Computed values

- TaWSSe3 (P3m1), bismuth replacing tungsten (next to 6 Se), 1 in 6: r2SCAN+D3(BJ) density of states within about 0.4 eV of the Fermi level 0.420 states/eV per atom